Simulation summary

- Pd$_2$LaGe$_2$ in I4/mmm, tetragonal, element: Ge: PBEsol, harmonic PBEsol rms displacement of Ge along one axis at 298 K 0.101 Å
- ReAlGe in I4mm, element: Ge: PBEsol, harmonic PBEsol rms displacement of Ge along one axis at 298 K 0.058 Å
- tungsten digermanide in Pnma, orthorhombic, element: Ge: PBEsol, harmonic PBEsol rms displacement of Ge along one axis at 298 K 0.061 Å
- MoTi$_2$Ge$_2$ in P4/mbm, tetragonal, element: Ge: PBEsol, harmonic PBEsol rms displacement of Ge along one axis at 298 K 0.061 Å